formula, system, theory, remark, result
gas-phase reaction SnCl3(OiPr) → SnHCl3 + Me2CO, -, CCSD(T)//PBE0-D3(BJ), not checked against measurements, reaction enthalpy at 298 K 76.0 kJ/mol
the gas-phase reaction CdMe2 + H2O → CdMe(OH) + CH4, -, CCSD(T)//PBE0-D3(BJ), not checked against measurements, reaction enthalpy at 298 K -40.5 kJ/mol
gas-phase oxidative addition Ir(C2H4)(acac) + H2 → IrH2(C2H4)(acac), acac: acetylacetonate, r2SCAN-D4//ωB97X-D3(BJ), the same calculation in ωB97M-V missed its lab check on transition metals' reaction enthalpies, reaction enthalpy at 298 K -185.0 kJ/mol
gas-phase reaction Ru(EtCp)2 + HF → Ru(EtCp)F + EtCpH, -, CCSD(T)//PBE0-D3(BJ), not checked against measurements, reaction enthalpy at 298 K 266.5 kJ/mol
the gas-phase reaction Al(CH2CHCH2)(N(CH3)2)2 → Al(N(CH3)2)2 + CH2CHCH2, -, CCSD(T)//PBE0-D3(BJ), not checked against measurements; the program warned about an electronic state, reaction enthalpy at 298 K 285.3 kJ/mol
the gas-phase reaction Al(CH2CHCH2)Cl2 → Al(CH2CHCH2)Cl + Cl, -, optB88-vdW//PBE0-D3(BJ), not checked against measurements, reaction enthalpy at 298 K 456.6 kJ/mol
the gas-phase reaction CH3C(NH)NH2 → CH3CN + NH3, -, ωB97M-V//PBE0-D3(BJ), not checked against measurements, reaction enthalpy at 298 K 34.5 kJ/mol
gas-phase reaction PH3 + HF → PH2F + H2, -, PBE0-D3(BJ), -, reaction enthalpy at 298 K 20.4 kJ/mol; reaction entropy at 298 K and 1 bar -10 J/(mol K)
gas-phase reaction cyclo[CH(SiH3)CHCHCHCH] → Cp + SiH3, -, ωB97M(2)//PBE0-D3(BJ), -, reaction enthalpy at 298 K 304.5 kJ/mol
gas-phase reaction Cd(OiPr)2 → Cd(OH)(OiPr) + propene, -, r2SCAN-D4//PBE0-D3(BJ), not checked against measurements, reaction enthalpy at 298 K 67.8 kJ/mol
the gas-phase reaction cyclo[CH2CH2CH2CHCH] → CpH + H2, -, ωB97M-V//PBE0-D3(BJ), not checked against measurements, reaction enthalpy at 298 K 104.1 kJ/mol
gas-phase reaction GeH3(NMe2) → GeH4 + MeN=CH2, -, ωB97M(2)//PBE0-D3(BJ), not checked against measurements, reaction enthalpy at 298 K 89.8 kJ/mol
the gas-phase silylation ZrCl4 + SiH2Cl2 → Zr(SiHCl2)Cl3 + HCl, -, ωB97M-V//ωB97X-D3(BJ), not checked against measurements, reaction enthalpy at 298 K 188.4 kJ/mol; Gibbs energy of reaction at 100 °C and 1 bar 188.4 kJ/mol; Gibbs energy of reaction at 200 °C and 1 bar 189.0 kJ/mol; Gibbs energy of reaction at 300 °C and 1 bar 189.5 kJ/mol; Gibbs energy of reaction at 400 °C and 1 bar 189.9 kJ/mol
the gas-phase reaction GaCp + H2O → Ga(OH) + CpH, -, CCSD(T)//PBE0-D3(BJ), not checked against measurements, reaction enthalpy at 298 K 49.2 kJ/mol
the gas-phase reaction CHCF → CCF + H, -, CCSD(T)//PBE0-D3(BJ), a large T1 diagnostic; the program warned about an electronic state, reaction enthalpy at 298 K 557.9 kJ/mol
gas-phase reaction MoH2Cp2 + Si(OH)(NH2)3 → MoH2(OSi(NH2)3)Cp + CpH, second reactant: a molecular model of a silanol on nitride; surface modeled: silicon nitride, ωB97M-V//ωB97X-D3(BJ), not checked against measurements, reaction enthalpy at 298 K 131.8 kJ/mol; Gibbs energy of reaction at 100 °C and 1 bar 127.5 kJ/mol; Gibbs energy of reaction at 200 °C and 1 bar 127.3 kJ/mol; Gibbs energy of reaction at 300 °C and 1 bar 127.3 kJ/mol; Gibbs energy of reaction at 400 °C and 1 bar 127.6 kJ/mol
gas-phase reaction GaMe2(NHiPr) → GaHMe2 + HN=CMe2, -, r2SCAN-D4//PBE0-D3(BJ), not checked against measurements, reaction enthalpy at 298 K 129.1 kJ/mol
gas-phase reaction Rh(iPr-amd)3 + H2 → RhH(iPr-amd)2 + HiPr-amd, "iPr-amd: N,N'-diisopropylacetamidinato", ωB97M(2)//PBE0-D3(BJ), not checked against measurements, reaction enthalpy at 298 K 79.8 kJ/mol
gas-phase reaction ZnH(SiH3) → Zn + SiH4, -, ωB97M-V//PBE0-D3(BJ), not checked against measurements, reaction enthalpy at 298 K -2.0 kJ/mol; Gibbs energy of reaction at 298 K and 1 bar -29 kJ/mol; Gibbs energy of reaction at 500 K and 1 bar -47 kJ/mol; Gibbs energy of reaction at 700 K and 1 bar -64 kJ/mol
gas-phase reaction Sn(nPr)4 → SnH(nPr)3 + propene, -, PBE0-D3(BJ), not checked against measurements, reaction enthalpy at 298 K 111.4 kJ/mol; reaction entropy at 298 K and 1 bar 200 J/(mol K)
oxidative addition reaction W(CO)5 + CH3OH → WH(CH3O)(CO)5 in the gas phase, -, PW6B95-D3(BJ)//ωB97X-D3(BJ), the same calculation in ωB97M-V missed its lab check on transition metals' reaction enthalpies, reaction enthalpy at 298 K 10.1 kJ/mol
gas-phase ligand exchange Pt(MeCp)(CH3)3 + AlCl3 → Pt(CH3)3Cl + Al(MeCp)Cl2, -, r2SCAN-D4//ωB97X-D3(BJ), not checked against measurements, reaction enthalpy at 298 K 83.5 kJ/mol
gas-phase reaction WF6 → WF5 + F, -, r2SCAN+rVV10//PBE0-D3(BJ), -, reaction enthalpy at 298 K 527.5 kJ/mol
gas-phase ligand exchange ZnCl2 + SiH3N(CH3)2 → Zn(N(CH3)2)Cl + SiH3Cl, -, r2SCAN-D4//ωB97X-D3(BJ), not checked against measurements, reaction enthalpy at 298 K 68.7 kJ/mol